Computed values

A zirconium–oxygen divacancy (v_Zr–v_O) in baddeleyite (ZrO₂) (charge -1, spin 1/2, on the O site with 3 Zr at a mean 2.09 Å, about C1 symmetry, nucleus: Zr with 7 O at 2.02 to 2.29 Å, 2.15 Å from the atom with the most spin) was studied in DD-PBE0 on HSE06 geometries (remark: this charge is never the stable one), where its quadrupolar coupling constant of ⁹¹Zr equals -21.0 MHz and its local spin population from Voronoi analysis equals -0.011 electrons.
the aq. reaction producing HF + Si(OOH)(OSiH₃)₃ from SiF(OSiH₃)₃ + H₂O₂ (undissociated molecules at 1 mol/L in pure water, no explicit solvent) was studied in PBE0-D3(BJ)/SMD//B3LYP-D4 (remark: checked against only a few measurements; the continuum hydrates HF too weakly), where its Gibbs free energy change for the reaction at 25 °C equals 57.9 kJ/mol.
A Ga atom (bonded to 4 O; 3.58 Å from the defect) at an O vacancy holding one H (charge -1; as H on metal; the missing O was bonded to 2 In and 2 Ga; nearest metals In at 2.0 Å, In at 2.3 Å, Ga at 2.3 Å, Ga at 2.3 Å and In at 2.9 Å) in amorphous In-Ga-Zn-O (In:Ga:Zn = 3:2:1) was studied in HSE06 on r²SCAN geometries (remark: such values missed their lab check; a learned potential made the glass; it may ionize in a larger cell; metals trap two of the electrons, and in HSE06 such forms are almost never as stable as charge +1), where its ⁷¹Ga quadrupole coupling C_Q (eQV_zz/h) equals 25.7 MHz.
the reactant complex of the gas-phase oxidative addition Ir(acac)(cod) + HI → IrH(acac)(cod)I (singlet; acac: acetylacetonate, cod: 1,5-cyclooctadiene) was studied in ωB97X-D3(BJ), where its distance between the I and H atoms whose bond is broken in the reaction equals 1.74 angstrom, its Mayer bond order of the I–H bond broken in the reaction equals 0.67, its r_Ir–I (bond formed during the reaction) equals 3.55 angstrom, its Ir–I Mayer BO (bond made in the reaction) equals 0.21, its r_Ir–H (bond formed during the reaction) equals 1.84 angstrom and its Ir–H Mayer BO (bond made in the reaction) equals 0.30.